{"formula": "Ba2YTaO6", "sg": "I4/m", "case": "F on O's site, site 8h at 0.24 0.29 0", "xc": "r2SCAN with HSE06 band edges", "remark": "further charges may be stable", "relaxation energy for hole capture in charge state 0 [eV]": 0.67, "mean energy of the phonons coupled to hole capture by a centre of charge 0 [meV]": 84, "Huang–Rhys factor S (lower bound, hole capture, q = 0)": 8.0, "crossing-point barrier for nonradiative multiphonon hole capture by the center in charge state 0 [eV]": 6.63, "peak photon energy emitted if hole capture by the 0 charge state is radiative [eV]": 4.21}
{"formula": "MgGeO3", "sg": "Pbca", "case": "Ge on Mg's site, site 8c at 0.15 0.12 0.16", "xc": "r2SCAN with HSE06 band edges", "remark": "further charges may be stable", "relaxation energy for hole capture in charge state 0 [eV]": 1.23}
{"formula": "M'-LuTaO4", "sg": "P2/c", "case": "Ti on Ta's site", "xc": "r2SCAN with HSE06 band edges", "Franck–Condon shift for electron capture at charge 0 [eV]": 1.17}
{"formula": "ordered inverse spinel dimagnesium titanate", "case": "Al substituting for Ti", "xc": "r2SCAN with HSE06 band edges", "Franck–Condon shift for electron capture at charge 0 [eV]": 1.41}
{"formula": "MgSO4·H2O", "sg": "C2/c", "case": "H vacancy", "xc": "r2SCAN with HSE06 band edges", "Franck–Condon shift for electron capture at charge 0 [eV]": 1.58, "⟨ħω⟩ (e⁻ capture, initial q = 0) [meV]": 79}